DFT results

BaCaHf2O6 [Pmm2, orthorhombic]
functional: r²SCAN+rVV10
calculated band-gap energy: 4.12 eV

Al$_{6}$V$_{3}$Hf$_{3}$C$_{10}$ [P-3m1], -2.25% (0001) biaxial strain
functional: r²SCAN
calculated band-gap energy: 0.00 eV

ordered K$_{1.5}$Li$_{1.5}$Bi [P-6m2]
functional: GGA-PBEsol
calculated band-gap energy: 0.25 eV

MoHfGe$_{2}$ [Immm]
functional: WC
calculated band-gap energy: 0.00 eV

ZrSiO$_{4}$ [Cmmm], keeping the ZrGeO$_{4}$ lattice
functional: r²SCAN
calculated band-gap energy: 1.92 eV
lab value: unstrained ZrSiO4 (phase not stated): band gap 6.5 eV

tetragonal GeO$_{2}$, -3% biaxial (001) strain at constant perpendicular cell length
functional: HSE06@PBE
calculated band-gap energy: 3.69 eV
lab value: unstrained GeO2 (rutile, P42/mnm): band gap 4.68 eV

PtSe$_{2}$, sheet
functional: GFN1-xTB (tight binding)
calculated band-gap energy: 1.01 eV

CuRuMo$_{2}$ [P4mm]
functional: GGA-PBEsol
calculated band-gap energy: 0.00 eV

HgCdTe2 [R3m]
functional: r²SCAN+D3(BJ)-ATM+SOC
calculated band-gap energy: 0.00 eV

PbNiCoS$_{4}$ [Cm]
functional: r²SCAN
calculated band-gap energy: 0.00 eV

Pt$_{2}$PbO$_{3}$ [Cmmm]
functional: SCAN
calculated band-gap energy: 0.00 eV

In2Ga2PAs3 [Pm], -3.6% biaxial strain in the (001) plane
functional: GGA-PBEsol
remark: doubtful: the gap is so narrow that the bands may be crossed or inverted
calculated band-gap energy: 0.04 eV

Ba3PbTa2O9 [P-3m1]
functional: HSE06@PBE
calculated band-gap energy: 3.85 eV

TaAlCl$_{8}$ [P2]
functional: GGA-PBE
calculated band-gap energy: 2.65 eV

InBN$_{2}$ [P3m1]
functional: GW (G0W0@PBE)
calculated band-gap energy: 1.58 eV

SnNi$_{3}$PbS$_{2}$ [R-3m]
functional: LDA
calculated band-gap energy: 0.00 eV